First-principles data

CaBi2O4 (space group C2/m) was studied in DFT (PBEsol), where its atomic volume equals 17.1 Å³/atom.

Within r2SCAN+D3(BJ), Mo$_{3}$WSSe$_{7}$ (space group P3m1) is found to have a lowest ω$_{opt}$(Γ) (< 0 if imaginary) of 17.49 cm^-1.

Within EAM (force field), B2 nickel monoaluminide (remark: without LO-TO splitting) is found to have a highest-frequency Γ mode without LO–TO splitting of 274 cm^-1.

Within hybrid DFT (HSE06), VCuAuAgTe$_{4}$ (space group P222) is found to have an atomic volume of 30.5 Å³/atom.

Within hybrid DFT (HSE06), Ra4BiP3H4 (space group R3m) is found to have a theoretical E$_{g}$ of 1.27 eV.

Zn$_{3}$HgSe$_{2}$Te$_{2}$ (space group P3m1) was studied in DFT (r2SCAN), where its atomic volume equals 27.2 Å³/atom.

Within MACE-MPA-0 (machine-learned potential), Sn$_{2}$K$_{2}$PSb (space group P3m1) is found to have a lowest ω$_{opt}$(Γ) (< 0 if imaginary) of 31.70 cm^-1.

Within DFT-LDA, CGSe (space group P3m1) is found to have an enthalpy of formation of -0.38 eV atom⁻¹. Measurements on CuGaSe2 (I-42d) find a formation enthalpy of -316.6 kJ/mol.